| Crystal | System | Functional | Remark | P.E. w.r.t. the resting slab and a non-interacting projectile [eV] |
|---|---|---|---|---|
| clean Si(100)-p(2×2) asymmetric-dimer surface after addition of 13.5 F/nm² | one impact of a neutral 25 eV H atom, normal incidence aimed 0.72 Å from F and 1.81 Å from Si, these being 1.0 Å above and 0.2 Å below the top respectively, slab at 0 K, at F_max on the projectile | PBEsol on r2SCAN geometries | not checked against measurements; one trajectory, not a mean | 14.63 |